crystal, space group, system, method, remark, result
monoclinic InGaZnO₄, P2/m, "Oᵢ–Hᵢ complex, Ga and Zn ordered in rows, charge -1, C1 but nearly Cs symmetry, atom: the defect's O, with 1 H, 1 Ga, 2 Zn and 2 O as neighbours", DFT (r2SCAN), "the defect has a further local mode, which wasn't calculated", "ω_E (stiffest axis, all other atoms clamped) 942 1/cm; Einstein wavenumber along the intermediate principal axis (all other atoms fixed) 629 1/cm; single-atom vibrational frequency in the softest direction with all other atoms frozen 620 1/cm"
clean Cu(111) compared with amorphous SiO₂ with an OH density of 4.1 nm⁻², -, "initial uptake of isopropoxodimethylaluminium after the inhibitor bis(dimethylamino)dimethylsilane (100 Pa; a layer with a one-molecule gap in each cell wherever it stays), precursor supplied at 10 Pa", transition-state theory on rev-vdW-DF2//r2SCAN+rVV10 (no better than guessing on published processes), "this method missed its lab check on sticking probabilities; first steps on ideal surfaces, not a film's selectivity; one patch of a glass that a learned potential made; the limits are for a further step that takes 1 s or no time; the reference surface relaxed to a lower form; the slab has a lower form; this approach missed its lab check on selectivity; uptake on Cu(111) may be too high; uptake on SiO2 may be too high", "lower limit of log10 of the uptake-rate ratio Cu(111)/SiO₂ at 250 °C -0.4; upper bound for the uptake rate on Cu(111) relative to that on SiO₂, as log10, at 250 °C 0.8"
trigonal Ta₂N, P-31m, point defect Liᵢ, optB86b-vdW on r2SCAN geometries, not checked against measurements, heat of solution of Li from bulk lithium 3.99 eV
"freestanding Hf₀.₅Zr₀.₅O₂ membrane with (011) faces and 8 cation layers, derived from the polar oIII polymorph (Pca2_1)", -, "polar axis c, Hf and Zr in alternate planes, at -1.5% biaxial strain, with 1 × (OH⁻ added on the positive face and H⁺ added on the negative face) per 36 Å² cell", r2SCAN+rVV10, the same calculation in HSE06 missed its lab check; sensitive to the arrangement of H; the k-mesh can miss a band edge, ionisation energy from the bulk band edge (polarisation's positive face) 7.24 eV; IE from the bulk valence band edge (P⁻ face) 6.31 eV
the gas-phase ion-pair formation e⁻ + SnHEt → SnEt⁺ + H⁻ + e⁻, -, -, PBE0-D3(BJ)//ωB97X-D3(BJ), not checked against measurements, thermochemical onset at 0 K 8.63 eV
a-SiO₂ with a surface OH coverage of 4.1 per nm², -, "bis(acetylacetonato)dicarbonylruthenium adsorbed, lateral cell area 1.45 nm², under 10 Pa of gas", transition-state theory on ωB97M-V//r2SCAN+rVV10, not checked against measurements; one patch of a glass that a learned potential made; the slab has a lower form, "log10(equilibrium coverage) of the molecularly adsorbed species at 250 °C, as a fraction of sites and with reactions neglected -3.9"
single Pt atom on free-standing monolayer 1H-MoTe₂ with a single Mo vacancy, -, -, r2SCAN+rVV10, this method missed its lab check, "binding energy at the most stable site, relative to the free atom (positive = bound) 7.98 eV; energy change on moving one Pt atom from the bulk to its most stable site -1.87 eV; energy at the most stable site relative to an adatom on the pristine sheet -4.35 eV"
gas-phase ligand exchange CoCp2 + AlH3 → CoHCp + AlH2Cp, -, -, ωB97M-V//ωB97X-D3(BJ), not checked against measurements, "heat of reaction ΔH at 298 K 71.0 kJ mol⁻¹; reaction Gibbs free energy (T = 100 °C, p = 1 bar) 48.3 kJ mol⁻¹; reaction Gibbs free energy (T = 200 °C, p = 1 bar) 41.7 kJ mol⁻¹; reaction Gibbs free energy (T = 300 °C, p = 1 bar) 35.0 kJ mol⁻¹; reaction Gibbs free energy (T = 400 °C, p = 1 bar) 28.3 kJ mol⁻¹"
reaction W(CO)₄(N₂)(g) + e⁻ → W(CO)₄(g) + N₂⁺(g) + 2e⁻, -, -, ωB97M-V//ωB97X-D3(BJ), not checked against measurements, thermochemical onset at 0 K 16.91 eV
bare Mo(110) slab, -, "reaction [C4H9S]* + Mo(NMe2)4 → NMe2* + [C4H9S]Mo(NMe2)3 (Mo(NMe2)4 = tetrakis(dimethylamido)molybdenum) at a full inhibitor layer of butanethiol (bound by BuSH → C4H9S* + ½ H2; 5.9 per nm²), less one molecule per cell,, lateral cell area 1.54 nm², under 10 Pa of gas", transition-state theory on optB88-vdW//r2SCAN+rVV10, "not checked against measurements; from a constrained structure, not a true saddle; its electronic state is in doubt; the final products' energy is unknown; with estimated vibrations", "log10 of the net turnover frequency in s⁻¹ at 150 °C, neglecting competing reactions -77.0; log10 of the net turnover frequency in s⁻¹ at 250 °C, neglecting competing reactions -63.3; log10 of the net turnover frequency in s⁻¹ at 350 °C, neglecting competing reactions -54.0"
gaseous SiF(OEt)⁺, -, "doublet, cation of: ethoxofluorosilicon", ωB97X-D3(BJ), -, q_Hirshfeld(Si) 0.90 e; q_Hirshfeld(F) -0.09 e; Hirshfeld fragment charge of the ethoxido ligand 0.19 e; Hirshfeld spin population ρ_spin(Si) 0.73; Hirshfeld spin population ρ_spin(F) 0.09; Hirshfeld spin population on the ethoxy ligand 0.17
c-BN, -, "zinc incorporated on the boron sublattice, charge -1, atom: B with 4 N at 1.50 to 1.59 Å, 2.6 Å from the defect", DFT (r2SCAN), -, net Bader charge on B in the ground state 2.23 e; defect-induced change in the Bader charge on boron 0.00 e